DFT results

Si2H6(a) → SiH3SiH2(a) + H(a) on Si-terminated Mo3Si(110) predosed to a coverage of 8.9 Cl atoms/nm², 1.35 nm² cell
functional: optB88-vdW//rev-vdW-DF2
remark: not checked against measurements; an adsorbed state may be short-lived; the layer rearranges into a higher form than its reference, and a lower one may exist
reaction energy (each species adsorbed separately): 0.79 eV

amorphous-phase Si2N2O, reaction Si-N + HCl → Si-Cl + H-N of one molecule with one Si-N bond, lowest found in a search over such bonds
functional: r²SCAN+rVV10
remark: this method missed its lab check on reaction energies; a learned potential made the glass
reaction energy (from the free gas and the empty glass, negative if favourable): -1.31 eV

N2* → 2 N* on NH-precovered Mo(321) (12.6 NH/nm²), 1.11 nm² cell
functional: RPBE//rev-vdW-DF2
remark: not checked against measurements
reaction energy (each species adsorbed separately): -1.75 eV

CH3CH2OH* dissociation to CH2CH2OH* and H* on the Rh(111) surface with 1.9 preadsorbed EtCp ligands per nm², 1.57 nm² cell
functional: optB88-vdW//rev-vdW-DF2
remark: not checked against measurements
reaction energy (each species adsorbed separately): 0.07 eV

amorphous SiO2 surface with an OH density of 4.1 nm⁻², reaction O-H* + O-Fe(iPr-amd)* → (O)2Fe* + HiPr-amd (later ligand exchange; following O-H* + Fe(iPr-amd)2 → O-Fe(iPr-amd)* + HiPr-amd; the grafted Fe is bonded to one O of the surface; iPr-amd = N,N'-diisopropylacetamidinato), 1.45 nm² cell
functional: ωB97M-V//r²SCAN+rVV10
remark: not checked against measurements; may be largely strain; one patch of a glass that a learned potential made
reaction energy (to the separated products): 1.39 eV
reaction energy (to the adsorbed products, before desorption): -1.00 eV
desorption energy of the gaseous product: 2.40 eV

reaction Co(tmeda)Cl2* + SiH3* → Co(tmeda)Cl* + SiH3Cl* on Co/Si-terminated CoSi2(110), tmeda: tetramethylethylenediamine
functional: optB88-vdW//rev-vdW-DF2
remark: this method puts whole depositions too far uphill
reaction energy (each species adsorbed separately): 0.21 eV

hexagonal La2O3(0001) hydroxylated to 10.0 OH/nm², reaction OH* + H2O2 → OOH* + H2O (surface group's replacement), 1.20 nm² cell
functional: RPBE//r²SCAN+rVV10
remark: not checked against measurements; the product isn't quite the equation's
reaction energy (from the separated reactants to the separated products): -0.17 eV
reaction energy (from the separated reactants to the adsorbed products, before desorption): -0.16 eV
desorption energy of the gaseous product: -0.02 eV

BSG dielectric containing four boron atoms per 15 silicon atoms (represented by Si30B8O72), reaction Si-O + NH3 → Si-NH2 + H-O of one molecule with one Si-O bond, at one 1.62 Å bond picked for a low transition state, with the attacked Si bonded to 4 O, and the leaving O to 1 B and 1 Si at an angle of 126° to the bond
functional: rev-vdW-DF2 on r²SCAN+rVV10 geometries
remark: the same calculation in r2SCAN+rVV10 missed its lab check on reaction energies; the glass is a bond-switching model; other bonds change too
reaction energy (from the free gas and the empty glass, negative if favourable): 0.26 eV

the reaction cyclo[CCCH2CH2CCCHCH]* + O* → cyclo[CCCH2CHCCCHCH]* + OH* on Ir(100)
functional: r²SCAN+rVV10//rev-vdW-DF2
remark: not checked against measurements
reaction energy (each species adsorbed separately): -0.22 eV

SiH3CH3* → CH3* + SiH3* on tetragonal MoSi2(112) (Si-terminated) with 2.4 (CH3)3CN/nm² preadsorbed, 1.65 nm² cell
functional: RPBE//rev-vdW-DF2
remark: not checked against measurements
reaction energy (each species adsorbed separately): 0.30 eV

otherwise clean InAs(110), reaction H* + H* → H2(g) (recombinative desorption) at two bonded surface atoms (In-H and As-H), 1.57 nm² cell
functional: rev-vdW-DF2//r²SCAN+rVV10
remark: not checked against measurements
reaction energy (to the separated products): -0.21 eV
reaction energy (to the adsorbed products, before desorption): -0.27 eV
desorption energy of the gaseous product: 0.06 eV

Pd(111) bearing 1.0 terrace Cl per nm², etch step *PdCl + *Cl → PdCl2(g) (the Pd is an adatom, and takes Cl from the terrace), 1.05 nm² cell
functional: r²SCAN+rVV10
remark: not checked against measurements; r2SCAN+rVV10's magnetism here may be an artefact; the open-shell product is less sure
reaction energy (to the separated products): 3.98 eV
desorption energy of the gaseous product: 4.29 eV